Computed values

| Compound | Symmetry | Method | Result |
|---|---|---|---|
| Pt8Cu2Al | C2/m | r2SCAN meta-GGA | plasma frequency 3.22 eV; rms Fermi velocity 2.90 ×10⁵ m/s; resistivity times mean free path 16.2 ×10⁻¹⁶ Ω m²; lowest plasma frequency 3.10 eV; highest plasma frequency 3.28 eV; resistivity times mean free path along best axis 13.7 ×10⁻¹⁶ Ω m² |
| rhombohedral CsAg2BiCl6 | R3 | r²SCAN+rVV10 | electron mass (in the ab plane) 0.92 m_e; electron mass (along c) 3.4 m_e |
| monoclinic Rb2Cu3NpF12 | C2 | r²SCAN+rVV10 | formation energy -2.70 eV per atom |
| hexagonal MgZrPd | P-62m | r2SCAN meta-GGA | shear modulus 24.5 GPa; Young's modulus 68.3 GPa; Poisson ratio 0.40; density 6.47 g/cm³; hydrostatic bulk modulus 108 GPa; universal anisotropy index 2.3 |